First-principles data

RPBE//r²SCAN+rVV10 run on SnO2(110) (rutile, fluorinated, F coverage 9.3 nm⁻²), reaction Sn* + 4 F* + SiBr4(g) → Sn vacancy + SnF3Br(g) + SiFBr3(g) at a top Sn atom (originally bonded to 5 O and 1 F), cell area 1.29 nm² (remark: r2SCAN+rVV10 missed its lab check on which materials etch; sensitive to the slab's thickness) finished: overall reaction energy, normalized per atom removed = 1.62 eV
r²SCAN+rVV10 run on LaCl3(10-10), reaction La* + 3 Cl* + 2 THF(g) → La vacancy + LaCl3(THF)2(g) at a top La atom (originally bonded to 8 Cl), 1.96 nm² cell (remark: not checked against measurements) finished: overall reaction energy, normalized per atom removed = 2.51 eV
RPBE//r²SCAN+rVV10 run on sixfold-coordinated site on ScF3(100), reaction Sc* + 3 F* + 2 Ga(NMe2)3(g) → Sc vacancy + ScF(NMe2)2(g) + 2 GaF(NMe2)2(g) at a top Sc atom (originally bonded to 6 F), cell area 1.62 nm² (remark: r2SCAN+rVV10 missed its lab check on which materials etch; includes a rearrangement of the surface; the vacancy's form may be peculiar to r2SCAN+rVV10) finished: overall reaction energy, normalized per atom removed = 5.03 eV
r²SCAN+rVV10 run on Cu2O (111) surface, no adsorbates, reaction Cu* + HCl(g) + PMe3(g) → Cu vacancy holding 1 H + CuCl(PMe3)(g) at a top Cu atom (originally bonded to 1 O), cell area 1.24 nm² (remark: not checked against measurements; its electronic state is in doubt) finished: overall reaction energy, normalized per atom removed = -1.01 eV